Calculated properties

Task: estimate the optB88-vdW//rev-vdW-DF2 result for the reaction Rh(C2H4)2(Cp)* → Rh(C2H4)2* + (Cp)* on Rh(111) precovered with 7.6 CO per nm² (in-plane cell area 1.57 nm²) (remark: the same calculation in rev-vdW-DF2 missed its lab check on clean surfaces' barriers; any barrier to entering the layer is left out; DFT didn't follow the whole path).
Answer: transition-state level on the energy profile, with the gas-phase reactant as zero -1.55 eV

Q: What does r2SCAN meta-GGA give for a carbon-on-hafnium substitution (CHf) in ferroelectric orthorhombic hafnium(IV) oxide (remark: this charge state isn't settled)?
A: The Bader charge on C for defect charge state q = +4 is 2.34 e.

Q: What does HSE06 hybrid DFT give for an iron-on-titanium substitution (FeTi) in anatase (titanium(IV) oxide) (spin-polarized, total moment 4 μB at charge state +2 and 3 μB at charge state +1) (remark: the same atoms are lower as another defect; the spin is unsure; such values missed their lab check)?
A: The energy released on relaxing charge state +2 from the equilibrium geometry of charge state +1 to its own is 0.97 eV, the HR factor, q = +2, starting at the q = +1 geometry is 22, the ħω_eff, charge state q = +2, along the +2/+1 configuration coordinate is 37 meV, the energy released on relaxing charge state +1 from the equilibrium geometry of charge state +2 to its own is 1.21 eV, the HR factor, q = +1, starting at the q = +2 geometry is 24 and the ħω_eff, charge state q = +1, along the +2/+1 configuration coordinate is 45 meV.

Task: estimate the r2SCAN with half a core hole result for an O atom (neighbours Ga at 1.88 Å (which has 5 O), Ga at 1.92 Å (5 O), Ga at 1.93 Å (5 O), In at 2.39 Å (6 O)) in a-InGaZnO (In:Ga:Zn = 1:3:2) (quenched, defect-free, sample ID 8, 1 eV broadening applied, energy calibrant: measured ZnO peak) (remark: not checked against measurements; a learned potential made the glass).
Answer: σ_peak (O K-edge absorption, 1st of 3 peaks) 1.17 Mb, X-ray absorption cross-section σ at the 2nd of 3 O K-edge peaks 0.71 Mb and O K-edge XANES peak cross-section (peak 3 of 3) 1.09 Mb

Q: What does r2SCAN meta-GGA give for a-HfO2/a-Al2O3 interface with a nearby oxygen vacancy (at a depth of 1.9 Å in amorphous Al2O3 from interface 1) (remark: one site in one model; shallow levels aren't counted; a lower structure may be missing)?
A: The energetically favored charge state with the Fermi level at the top of the valence band of amorphous HfO2 is 2 e and the equilibrium charge state at EF = EC in a-HfO2 is 0.00 e.

Task: estimate the HSE06 hybrid DFT result for Ge/Ti co-substituted Pca2₁ ZrO2 (Ge on 6.25% of cation sites, Ti on 6.25% of cation sites) (zero pressure, one Zr28Ge2Ti2O64 SQS) (remark: not checked against measurements; the polar phase is strongly distorted).
Answer: calculated Eg (counting any defect levels) 5.0 eV

Q: What does HSE06 (partly with r2SCAN force constants) + T-matrix and Boltzmann transport give for interstitial Fe in wurtzite ZnO in P63mc (charge +2, 4 unpaired electrons, no free-carrier scattering, 1e20 defects/cm³) (remark: the same calculation in r2SCAN missed its lab check on dopants that give free carriers; the defect's scattering is probably a little low; leaves out scattering by the defect's spin or reorientation)?
A: The mean inverse phonon lifetime at 1.5 THz from defect-induced force-constant changes alone is 17 ns⁻¹, the mean inverse phonon lifetime at 2 THz from defect-induced force-constant changes alone is 71 ns⁻¹, the mean inverse phonon lifetime at 3 THz from defect-induced force-constant changes alone is 100 ns⁻¹ and the mean inverse phonon lifetime at 4 THz from defect-induced force-constant changes alone is 100 ns⁻¹.

Task: estimate the DD-PBE0 on HSE06 geometries result for F on O's site next to Si on La's site in hexagonal La2O3 in P-3m1 (charge +1, spin 1/2, on the O site with 6 La at a mean 2.73 Å, about C1 symmetry, nucleus: La with 7 O at 2.33 to 2.77 Å, 6.69 Å from the atom with the most spin) (remark: this charge is never the stable one; the cell is far too small for this state).
Answer: net unpaired spin inside the atomic Voronoi polyhedron 0.005 electrons

Task: estimate the PBEsol on HSE06 geometries result for the vacancy-phosphorus pair (VC–PSi) in 3C-carborundum (3C polytype, charge +2, spin 1/2, about C3v symmetry, nucleus: Si with 4 C at 1.87 to 1.91 Å, 3.03 Å from the atom with the most spin, mean of 3 alike) (remark: the isotropic part lacks core polarization).
Answer: isotropic part of the ²⁹Si hyperfine tensor -19.4 MHz and A_dip(²⁹Si) (A∥ = A_iso + 2A_dip) -3.15 MHz

Task: estimate the r2SCAN+rVV10 on rescaled rev-vdW-DF2 geometries result for inward diffusion of C at the N-terminated ε-TaN(10-11) surface (1.2 C atoms/nm², from its most stable site on the surface to that up to 2.15 Å deep) (remark: not checked against measurements).
Answer: overall activation energy (no ZPE) 2.02 eV

Q: What does B3LYP-D4/C-PCM with no outer waters give for [AsO3(C2H4NO2)]²⁻ dissolved in water (distorted tetrahedral, singlet, ligand bound by 1 amine N; ligand, in any protonation state: glycinate)?
A: The internuclear distance between the most positively charged H and the N bonded to it is 1.026 Å, the ZPE is 205.9 kJ mol⁻¹ and the coordination number of As is 4.

Q: What does r2SCAN+rVV10 give for nonpolar orthorhombic Pbcn Hf0.5Zr0.5O2 co-doped with 6.25% La on the cation sublattice and 3.12% Cl on the anion sublattice (zero pressure, one Hf15Zr15La2O62Cl2 SQS)?
A: The ECN(Cl) is 3.6, the mean Cl bond length is 2.637 Å, the ECN(O) is 2.9 and the mean O bond length is 2.106 Å.

Task: estimate the transition-state theory with Eckart tunneling on ωB97M-V//ωB97X-D3(BJ) result for the gas-phase silylation Mo(CH2CHCH2)Cp(CO)2 + Si2Cl6 → Mo(SiCl3)Cp(CO)2 + SiCl3CH2CHCH2 (remark: not checked against measurements).
Answer: log10 of the fraction of collisions leading to reaction at 100 °C (high-pressure limit) -29.3, log10 of the fraction of collisions leading to reaction at 200 °C (high-pressure limit) -24.6, log10 of the fraction of collisions leading to reaction at 300 °C (high-pressure limit) -21.5 and log10 of the fraction of collisions leading to reaction at 400 °C (high-pressure limit) -19.3

Task: estimate the ωB97M-V//r2SCAN+rVV10 result for the reaction Y* + 3 HCl(g) + 2 CH3CN(g) → Y vacancy holding 3 H + YCl3(CH3CN)2(g) at a top Y atom (originally bonded to 5 O) on pristine bixbyite Y2O3(111) surface (surface area of 1.94 nm² per cell) (remark: not checked against measurements).
Answer: overall ΔE per removed atom -2.32 eV

Q: What does ωB97X-D3(BJ) give for the addition channel of the gas-phase OsO4 + GeH4 reaction leading to OsO2(GeH3O)(OH)?
A: The Hirshfeld charge of the osmium atom in the product is 0.74 e and the Hirshfeld charge of the germanium atom in the product is 0.38 e.

Q: What does LAK on r2SCAN geometries give for a Zn atom (bonded to 3 O; to 4 O without the defect; 2.88 Å from the defect) at an O vacancy holding one H (charge -1; as H on metal; the missing O was bonded to 1 Ga and 3 Zn; nearest metals Zn at 1.5 Å, Ga at 1.7 Å, Zn at 2.0 Å, Zn at 2.3 Å and Ga at 3.4 Å) in a-InGaZnO (In:Ga:Zn = 1:3:6) (remark: such values missed their lab check; a learned potential made the glass; metals trap two of the electrons, and in HSE06 such forms are almost never as stable as charge +1)?
A: The C_Q (e²qQ/h) of ⁶⁷Zn is 48.2 MHz.